Calculated properties

* monoclinic HfO₂(001) hydroxylated to 7.6 bridged OH groups/nm², surface Hf atom (bonded to 6 O, and to F of the adsorbate; 1.2 Å below the adsorbate-free surface's top heavy atom) beside intact adsorbed hexafluoroacetylacetone (enol), coverage 0.95 per nm²: HSE06 ΔSCF on r2SCAN+rVV10 geometries (remark: its lab check passed, but had no case like this; its calibration, in a metal, may not carry over; at best metastable, as a reacted form is lower; less sure for a transition metal in a compound) core-level Hf 4f7/2 binding energy (from the vacuum level of the adsorbate-free surface, calibrated to one measured line) 21.97 eV